1. rhombohedral GaBiSe2 (space group R-3m, rhombohedral): DFT (LDA) elastic constant C44 50.69 GPa, Poisson's ratio (Hill average) 0.228, longitudinal speed of sound in a polycrystal 3.571 km/s, transverse speed of sound in a polycrystal 2.121 km/s, elastic Debye temperature 238.5 K
2. tetragonal CoPd4Ga5 (space group P4/mmm, tetragonal): MACE-MPA-0 (machine-learned potential) elastic constant C44 38.67 GPa, Poisson's ratio (Hill average) 0.406, longitudinal speed of sound in a polycrystal 4.127 km/s, transverse speed of sound in a polycrystal 1.639 km/s, elastic Debye temperature 227.6 K